Simulation summary

crystal; space group; system; theory; remark; result
gas-phase reaction Rh(EtCp)(CO)2 + OH ⟶ Rh(cyclo[C(CHCH3)CHCHCHCH])(CO)2 + H2O, an abstraction; -; -; ωB97M-V//ωB97X-D3(BJ); -; "κ_Eckart (highest TS, 100 °C) 1; κ_Eckart (highest TS, 200 °C) 1; κ_Eckart (highest TS, 300 °C) 1; κ_Eckart (highest TS, 400 °C) 1"
ditantalum nitride; P-3m1; freestanding (0001) thin film (t = 2.45 nm), 15 atomic layers thick, terminated on each side by Ta 1.26 Å above the next N plane before relaxation, current in the [1-100] direction at 300 K; RPBE on rescaled r2SCAN geometries; not checked against measurements; "ballistic conductance per unit width for a Fermi level shift of -0.2 eV 19.2 G₀/nm; ballistic conductance per unit width for a Fermi level shift of -0.1 eV 17.2 G₀/nm; ballistic conductance per unit width for a Fermi level shift of +0.1 eV 16.7 G₀/nm; ballistic conductance per unit width for a Fermi level shift of +0.2 eV 16.7 G₀/nm"
α-cristobalite SiO2(101) with a single-silanol density of 4.9 nm⁻²; -; "band of the bend of OH bonded to B and Hf (the higher in wavenumber of 2 such; one mode per cell) at the reacting site after the step B-O-H* + HfCl4 → B-O-HfCl3* + HCl (earlier: BCl3 binds at O-H and loses Cl as HCl, then H2O replaces the grafted group's Cl with OH, releasing HCl (twice)), 1.6 nm² supercell"; rev-vdW-DF2; "such values missed their lab check in r2SCAN+rVV10; the product may have lower forms"; ν̃_harm 963 cm⁻¹
4H-silicon carbide; -; As_Si-B_C, most favourable atomic arrangement for each defect charge; r2SCAN meta-GGA; not checked against measurements; "minimum principal component of the elastic dipole tensor, charge state +1, Fermi level at the valence band maximum (positive for expansion) 5.3 eV; second-largest principal value of the elastic dipole tensor Pij at q = +1 with the Fermi level at the valence band edge (positive sign for expansion) 9.4 eV; largest principal value of the elastic dipole tensor in charge state +1 with the Fermi level at the VBM (positive for lattice expansion) 13.8 eV"